4H-SiC (P63mc), Ga on Si's site next to interstitial O, 4H polytype, charge 0, spin 1/2, on the quasi-cubic site of Si, about Cs symmetry, nucleus: Si with 4 C at 1.86 to 1.89 Å, 4.46 Å from the atom with the most spin, mean of 2 alike by r2SCAN on HSE06 geometries (remark: the isotropic part lacks core polarization) -> A_iso(²⁹Si) -13.6 MHz, anisotropic ²⁹Si hyperfine constant b (A∥ = a + 2b) -1.58 MHz
diamond cubic silicon (Fd-3m, no. 227), arsenic substitutional complexed with a sulfur substitutional, charge 0, spin 1/2, about Cs symmetry, nucleus: Si with 1 S at 2.28 Å and 3 Si at 2.33 to 2.36 Å, 3.95 Å from the atom with the most spin by r2SCAN on HSE06 geometries (remark: the cell is far too small for this state; the isotropic part lacks core polarization) -> A_iso(²⁹Si) -28.9 MHz, anisotropic ²⁹Si hyperfine constant b (A∥ = a + 2b) -8.10 MHz